Simulation summary

DFT (r2SCAN) predicts that As1 Cs1 F6 Rb2 (R3) has a volume of 20.6 Å³ per atom.
GFN1-xTB (tight binding) predicts that As4 Ga3 In1 (Pmm2) (biaxial ε∥ = +0.5%, (010) plane) has a volume of 24.4 Å³ per atom.
DFT (PBEsol) predicts that C1 Hf1 Mo1 N1 (P6̄) has a volume of 11.7 Å³ per atom.
DFT (PBEsol) predicts that Au1 Ta5 (C2/m) has a volume of 17.5 Å³ per atom.